Simulation summary

HSE06 gives carbon substituted for silicon near the interface of SiO2 with the (11-20) face of 4H-SiC (0.6 Å from interface 2 in a-SiO2, coordinated by 1 C and 3 O) (remark: one site in one model; involves a charge that breaks a bond of the interface's own; this method missed its lab check) a U_eff = E(q+1) + E(q−1) − 2E(q) at q = 0 of 2.23 eV.